{"compound": "bare Ir(111) substrate", "system": "ordered monolayer of the carboxylic acid C7H6O2 (R-COOH → RCOO* + ½ H2, R = phenyl), 4.49 molecules per nm², 2 per cell", "method": "optB88-vdW on rev-vdW-DF2 geometries", "remark": "not checked against measurements; noisy by about 0.05 eV", "work function of the uncoated surface [eV]": 5.78}
{"compound": "bare Al(111) substrate", "system": "ordered monolayer of the carboxylic acid C9H18O2 (R-COOH → RCOO* + ½ H2, R = octyl), 4.15 molecules per nm², 2 per cell", "method": "BEEF-vdW on rev-vdW-DF2 geometries", "remark": "not checked against measurements", "work function of the uncoated surface [eV]": 4.27}